Calculated properties

| formula | symmetry | system | method | remark | result |
|---|---|---|---|---|---|
| fluorinated hexagonal wurtzite (P6_3mc) ZnO(10-10) with 11.9 F/nm² | - | ligand transfer F* + Si(CH3)3(OCH3) → OCH3* + SiF(CH3)3, which hands OCH3 to a top Zn atom (originally bonded to 4 F and 1 O), in-plane supercell area: 1.34 nm2 | RPBE//r2SCAN+rVV10 | not checked against measurements; the surface is metastable, as it has a lower form | ΔE_ads before reaction (negative if bound) 0.85 eV; ΔE_r from isolated reactants to desorbed products -0.39 eV; E(adsorbed products) − E(separated reactants) 0.24 eV; reaction energy of the product desorption step -0.63 eV; reaction energy from the separated reactants to the separated products, in the surface's lowest form found -0.42 eV |
| V atom occupying an Ni site in amorphous Ni55W45 | - | average over sites | r2SCAN | not checked against measurements; a learned potential made the glass; only 2 sites gave a value; sites were chosen for an easy hop of the host's atom | binding energy of the solute–V_Ni pair at neighbouring sites (positive = bound) -0.09 eV |
| reaction O2* → 2 O* on Si-terminated ZrSi2(021) (axes c < a < b) | - | - | harmonic transition-state theory on optB88-vdW//rev-vdW-DF2 | the same calculation in rev-vdW-DF2 missed its lab check on barriers; it probably has a faster way to split; the saddle is mainly another motion than the bond's breaking | log10 of the rate constant of the forward reaction in s⁻¹ at 200 °C 12.0; log10 of the rate constant of the forward reaction in s⁻¹ at 300 °C 12.1; log10 of the rate constant of the forward reaction in s⁻¹ at 400 °C 12.2; log10(k_rev/s⁻¹) at 300 °C, per site at unit coverages -31.8; log₁₀ of the surface reaction probability per collision from the gas phase at 300 °C 0.0 |
| Ti5Si3 | P63/mcm, #193 | Mn5Si3-type crystal, [0001] tensile test, cell otherwise free to relax | r2SCAN | run without spin, though a magnetic state lies lower at the highest stress; past the first instability in r2SCAN | lowest vibrational frequency of a small supercell strained 10% in tension (rigid translations removed, imaginary shown as negative) 1.13 THz; lowest vibrational frequency of a small supercell strained 17.5% in tension (rigid translations removed, imaginary shown as negative) -4.08 THz |
| gaseous WBr4 | - | name: tungsten tetrabromide | G0W0@ωB97X-D3(BJ)//ωB97X-D3(BJ) | not checked against measurements | E_B of occupied level 7 (numbered from the HOMO, degenerate levels grouped) 12.8 eV; E_B of occupied level 8 (numbered from the HOMO, degenerate levels grouped) 13.7 eV; E_B of occupied level 9 (numbered from the HOMO, degenerate levels grouped) 24.3 eV |
| oxygen interstitial close to the amorphous Hf0.5Zr0.5O2/amorphous SiO2 interface | - | amorphous Hf0.5Zr0.5O2 layer, 5.8 Å away from interface 2, bonded to 2 oxygen when the charge is +2, and to 1 hafnium and 2 zirconium when it is -2 | r2SCAN | one site in one model; the defect moves or rebonds away from this site; not converged with the cell's size; its depth differs with its charge; the same calculation in HSE06 missed its lab check | effective correlation energy U_eff at charge state -1 -0.87 eV |
| α-cristobalite SiO2(101) with 4.9 NH2 per nm² | - | surface Si atom (bonded to 3 O, and to O of the adsorbate; 1.6 Å below the adsorbate-free surface's top heavy atom) beside reacted O3 (split into H2NO (with NH2 from the slab, with no bond to the surface) and O2 (on Si)), coverage 0.61 per nm² | r2SCAN ΔSCF on r2SCAN+rVV10 geometries | its lab check passed, but had no case like this; one of several forms of this termination; the surface is metastable, as it has a lower form; other products may be lower | Si 2p3/2 binding energy (referenced to the vacuum level of the adsorbate-free surface, calibrated to one measured line) 107.09 eV; Si 2p3/2 BE shift from the substrate signal 0.07 eV; Si 2p3/2 XPS shift due to initial-state effects, measured from the substrate's own peak 0.15 eV; final-state (screening) contribution to the Si 2p3/2 binding energy shift from the substrate line -0.08 eV |
| V2AlC | P63/mmc | MAX-phase structure, in tension along [0001], other stresses relaxed | PBEsol | - | true stress at 1% elongation 2.82 GPa; true stress at 2.5% elongation 6.98 GPa; true stress at 5% elongation 13.5 GPa; true stress at 7.5% elongation 19.4 GPa; true stress at 10% elongation 24.4 GPa; true stress at 12.5% elongation 28.4 GPa |
| layered hexagonal (held flat) BeO with Zn on 33.3% of the cation sites | - | stress-free, one quasi-random Be32Zn16O48 cell | r2SCAN+rVV10 | not checked against measurements | relative energy with respect to the wurtzite phase 259.7 meV per formula unit |
| Ru(dmpd)2* → Ru(CH3C(CH2)CHC(CH2)CH2)(dmpd)* + H* step on a ruthenium(10-15) surface precovered with 5.9 CO per nm² | - | 1.69 nm² cell, dmpd: 2,4-dimethylpentadienyl | r2SCAN+rVV10//rev-vdW-DF2 | the same calculation in rev-vdW-DF2 missed its lab check on clean surfaces' barriers | activation energy from the adsorbed reactant 0.32 eV |
| C on N's site with added H near the interface of Al2O3 on GaN(0001) | - | in the GaN, 6.1 Å away from interface 2 with Al2O3, nitrogen face (000-1) | r2SCAN | one site in one model; not checked against measurements | H binding energy at fixed charge state q = 0 (free-atom reference, positive = bound) 3.20 eV; energy gain upon attaching an isolated hydrogen atom with the electron chemical potential at the VBM of GaN 3.20 eV; H binding energy E_b (free-atom reference, positive if bound, E_F at GaN midgap) 2.44 eV; H binding energy relative to the gas-phase atom (positive when bound, electron chemical potential at the GaN CBM) 1.26 eV |
| Si0.5Ge0.5(100)-(2×1), with one H on each dimer atom, then modified (added HCl: 2.4 per nm²) | - | recoil ejection of GeH2 from the surface, kick along the outward normal to the group GeH2 as a whole, which has 2 Ge-Si bonds to the surface and whose Ge lies 3.18 Å below the highest atom, 1.22 nm² cell at 0 K | r2SCAN+rVV10 on r2SCAN geometries | not checked against measurements | unrelaxed binding energy of GeH2 (cost of removal as a neutral unit, all atoms fixed) 4.82 eV |